DFT results

* ordered CaPd2Sn0.5Si1.5 [P-4m2], Ge_Si (5-fold site), site fraction 1/12: DFT-r2SCAN density of electronic states g(E) within roughly 0.4 eV on either side of the Fermi level 0.442 states/eV per atom
* AlMoW2 [P42/mmc], Zn_Al, site fraction 1/8: DFT-r2SCAN density of electronic states g(E) within roughly 0.4 eV on either side of the Fermi level 0.369 states/eV per atom
* GaHf2Mn3 [P63/mmc]: DFT-PBEsol density of electronic states g(E) within roughly 0.4 eV on either side of the Fermi level 1.008 states/eV per atom
* Sc5SiTe4 [I4/m], Ni_Si, site fraction 1/4: DFT-HSE06 density of electronic states g(E) within roughly 0.4 eV on either side of the Fermi level 0.356 states/eV per atom
* Hf2P4ScY [P2/m]: DFT-r2SCAN density of electronic states g(E) within roughly 0.4 eV on either side of the Fermi level 0.323 states/eV per atom
* ordered Zr0.2Ti0.8Fe [P4/mmm], V_Ti^× (site 1 of 2), 40-atom host supercell: BEEF-vdW density of electronic states g(E) within roughly 0.4 eV on either side of the Fermi level 0.572 states/eV per atom
* Ni2PdSi2 [P4/mbm]: DFT (LDA) density of electronic states g(E) within roughly 0.4 eV on either side of the Fermi level 0.187 states/eV per atom
* tungsten diarsenide (WAs2) [C2/m], Pt_W, 16.7% Pt-doped: DFT-r2SCAN density of electronic states g(E) within roughly 0.4 eV on either side of the Fermi level 0.391 states/eV per atom